DFT results

Formula	System	Theory	Remark	Result
MoSi2(110) surface step COH(a) → CO(a) + H(a) (tetragonal phase, Mo/Si-terminated)	-	RPBE//rev-vdW-DF2	not checked against measurements	ΔE_rxn (species adsorbed separately) -0.86 eV
reaction Rh(EtCp)(chd)* → Rh(cyclo[C(CHCH3)CHCHCHCH])(chd)* + H* on Rh(100)	chd: 1,3-cyclohexadiene	optB88-vdW//rev-vdW-DF2	this method puts whole depositions too far uphill; a bond is so stretched that an adsorbate may be little more than its pieces; an adsorbate's ring lies on the surface, and has nearly left its metal	ΔE_rxn (species adsorbed separately) -3.04 eV
bond scission step c-[C(CO)CHCHCHCH]* → c-[CCHCHCHCH]* + CO* on Ir(100)	-	rev-vdW-DF2	not checked against measurements	ΔE_rxn (species adsorbed separately) -0.50 eV
reaction Al(Cp)* → Al* + (Cp)* on Al/Cu-terminated η2-CuAl(001) (axes b < c < a)	-	r2SCAN+rVV10//rev-vdW-DF2	this method puts whole depositions too far uphill	ΔE_rxn (species adsorbed separately) -0.46 eV
reaction cyclo[CH2CH2CH2CHCH2CH2CHCH]* → cod* + H* on Al/Cu-terminated θ-CuAl2(101)	cod: 1,5-cyclooctadiene	optB88-vdW//rev-vdW-DF2	not checked against measurements	ΔE_rxn (species adsorbed separately) 0.60 eV
*CH3C(CH2)NCCH3 → *CH3CNC(CH2)CH2 + *H on the Co/Si-terminated CoSi2(110) facet	-	r2SCAN+rVV10//rev-vdW-DF2	not checked against measurements; the surface itself rearranges	ΔE_rxn (species adsorbed separately) -0.12 eV
Ge(110) surface with its remaining dangling bonds terminated by H	reaction CH3* + H* → CH4(g) (recombinative desorption) at two top atoms that face each other across a trough (Ge-CH3 and Ge-H), 1.36 nm² slab cell	rev-vdW-DF2//r2SCAN+rVV10	not checked against measurements; a state with two lone dangling bonds may have a lower, spin-polarized form	reaction energy to the separated products 1.04 eV; reaction energy to the adsorbed products, before desorption 0.95 eV; desorption energy of the gaseous product 0.10 eV
mono-F-terminated Si(100)-(2×1) (one F bonded to each dimer atom)	etch step (*Si)2SiF2 + Br(g) → (*Si)SiBrF2 + *Si• (Br• breaking the Si-Si back bond; once the site has reacted with 1 F2), lateral cell area of 1.18 nm²	rev-vdW-DF2//r2SCAN+rVV10	not checked against measurements; the path was followed in a higher electronic state; without the halogen atom's spin-orbit coupling	reaction energy relative to the separated reactants -1.39 eV
cleavage of hydrogen from surface-bound CH3CHCH2, with CH3CCH2 and H both staying adsorbed, on Ni2Al3(10-11) terminated by aluminum	-	rev-vdW-DF2	not checked against measurements	ΔE_rxn (species adsorbed separately) 0.43 eV
CH4* → CH3* + H* on Mo(321) precovered with 7.2 × 10¹⁴ CH3 cm⁻²	simulation cell of 1.11 nm² in the surface plane	r2SCAN+rVV10//rev-vdW-DF2	not checked against measurements; the search may have missed a lower arrangement of the layer	ΔE_rxn (species adsorbed separately) -0.57 eV
transfer of C2H5 from Al(C2H5)2(Cp)* to the surface, leaving Al(C2H5)(Cp)* and C2H5*, on Al/Ru-terminated RuAl(110)	-	optB88-vdW//rev-vdW-DF2	this method puts whole depositions too far uphill; an adsorbate's ring lies on the surface, and has nearly left its metal	ΔE_rxn (species adsorbed separately) -0.15 eV
dissociation of adsorbed BH3 into adsorbed BH2 and H on F-precovered Ru(0001) (11.8 F atoms per nm²)	simulation cell of 1.02 nm² in the surface plane	rev-vdW-DF2	not checked against measurements	ΔE_rxn (species adsorbed separately) 0.22 eV